First-principles data

crystal; symmetry; system; theory; ΔH_f [eV/atom]
AgInSeS; R3m, rhombohedral; m/n superlattice, m = 1, n = 1; WC; -0.4